- pristine (100) surface of TiN, RuO4 adsorbed on a full inhibitor layer of benzotriazole (bound by benzotriazole → C6H4N3* + ½ H2; 5.0 per nm²), less one molecule per cell,, lateral cell area: 1.78 nm²: r2SCAN+rVV10 (remark: it binds more strongly between the inhibitors; the adsorbed precursor is ionized, so this holds only at about one per cell) closest O···H contact, O of the molecule to H of an inhibitor 2.26 Å, height of the precursor's Ru relative to the undisturbed layer's topmost non-H atom 1.6 Å, net Bader charge of the adsorbed molecule -0.45 e
- aqueous cleavage of the Si-Si bond of SiH(OSiH3)(SiH3)-SiH3 (a cluster model of silicon's native oxide) by F⁻, 3 extra explicit H2O, [etchant] = 1 M, associative pathway: ωB97M-V/SMD//B3LYP-D4 (remark: this method missed its lab check; B3LYP-D4 and ωB97M-V disagree, so the saddle may be misplaced) ΔG‡(25 °C, largest rise from reactants or any earlier minimum) 63.6 kJ/mol, log₁₀(k_TST/s⁻¹) per bond (25 °C, [etchant] = 1 M) 1.6, base-10 logarithm of the second-order rate constant per bond in L/(mol·s) from the Eyring equation at 25 °C and infinite dilution 1.6
- OH-containing amorphous SiO₂ (OH/Si molar ratio 1/6, cell composition Si₃₆O₇₅H₆), reaction Si-OH + H2O → Si-OH + H2O of one molecule with one Si-OH bond, for a representative 1.61 Å bond between the Si under attack (bound to 4 O) and the leaving-group O (bound to 1 H and 1 Si, bond angle 127°): r2SCAN+rVV10 (remark: the glass is a bond-switching model; an exchange, so it measures only a rearrangement of the glass) zero-point energy correction to the energy of reaction (from the gas-phase molecule and the empty glass, with the by-product released as free gas) 0.00 eV
- amorphous SiO₂ surface with an OH density of 4.1 nm⁻², tetrakis(dimethylamido)hafnium adsorbed on a full inhibitor layer of pivalic acid (bound by tBuCOOH + OH* → C5H9O2* + H2O; 2.8 per nm²), lateral cell area: 1.45 nm²: transition-state theory on optB88-vdW//r2SCAN+rVV10 (remark: not checked against measurements; one patch of a glass that a learned potential made; the slab has a lower form; with estimated vibrations) log10 of the molecular desorption rate constant in s⁻¹ at 150 °C 6.8, log10 of the molecular desorption rate constant in s⁻¹ at 250 °C 9.2, log10 of the molecular desorption rate constant in s⁻¹ at 350 °C 10.8